First-principles data

According to rev-vdW-DF2, the band of the symmetric Ga-C stretch of CH3 bonded to Ga (mixed with the Ga-O stretch of O bonded to Ga and Si; motion of the slab's own bonds; 2 modes per cell) at the reacting site after the step O-H* + GaMe3 → O-GaMe2* + CH4 on α-cristobalite SiO2(101) surface with 4.9 single silanol groups per nm² (cell area 1.6 nm²) (remark: the product may have lower forms) has an average length of the stretching bonds of 1.956 Å.